According to DFT-r2SCAN, AlPb4Ca5 [P4/mmm] (external pressure of 2 GPa) has a ρ_calc of 6.361 g/cm^3, a mean nearest-neighbor separation of 3.284 Å, a distance from aluminum to the closest atom in its first coordination shell of 3.151 Å, a longest Al bond length in the first coordination shell of 3.151 Å and a volume change of -4.636 %.
According to DFT-PBEsol, Al2Nb6C [I4/mmm] has a ρ_calc of 7.139 g/cm^3, a mean nearest-neighbor separation of 2.300 Å, an a-axis length of 6.252 Å, a c of 7.418 Å and an average first-shell bond length around the Nb site of 2.141 Å.
At the DFT-r2SCAN level, MnCdGe [P4/nmm] shows a ρ_calc of 7.238 g/cm^3, a mean nearest-neighbor separation of 2.638 Å, an a-axis length of 4.154 Å, a c of 6.380 Å and an average distance from the Ge site to its 9 nearest neighbors of 2.785 Å.
According to DFT-PBEsol, ordered CdAuAs0.5Sb0.5 [P3m1] has a ρ_calc of 10.39 g/cm^3, a mean nearest-neighbor separation of 2.756 Å, an a-axis length of 4.390 Å and an average distance from the Cd site to its 14 nearest neighbors of 3.330 Å.